Simulation summary

formula	case	functional	remark	Hill bulk modulus [GPa]	Hill shear modulus [GPa]
ZrO2 in the polar orthorhombic Pca2_1 structure doped with Si at 6.25% of cation sites and containing uncompensated O vacancies at 1.56% of O sites	stress-free, Zr30Si2O63 SQS supercell, one configuration	DFT-PBEsol	not checked against measurements	188	83